Computed values

BeRh3Ce2 in R-3m | r²SCAN | resistivity times mean free path along worst axis: 22.8 ×10⁻¹⁶ Ω m² | spin polarisation of current: -22 %